1. wide sample 9 of an amorphous Ti₀.₅₀(Si,Ge)0.50 contact to Si₀.₅Ge₀.₅ with Se inserted in a void within the film (site 1, next to 2 Ti, 5 Ge and 1 Si): PET-MAD (a learned potential, unrelaxed) segregation energy with respect to a bulk site 1.80 eV
2. As hopping along Ge(for Si³⁺)-O-Si³⁺ at a Si(111)/SiO2 interface, model A (across 15: Si-O-Si 138°) at +0.4% strain: PET-MAD (a learned potential) formation energy with the atom's chemical potential taken in crystalline Si 3.14 eV, reaction energy of the hop 0.593 eV
3. Σ27(115) CSL boundary in iridium with interstice 1 occupied by P and interstice 2 by Si: PET-MAD (a learned potential) segregation energy normalized by the number of defects -1.40 eV, grain boundary energy 0.318 J/m2, excess volume ΔV/A 0.823 angstrom
4. O hopping along NH(for O)-Si⁴⁺-CH2(for O) at a thick Si(001)/SiO2 interface, model D (around 16: Si-O-Si 131° and 139°): HSE06 hybrid DFT reaction energy of the hop -2.30 eV, migration energy 1.26 eV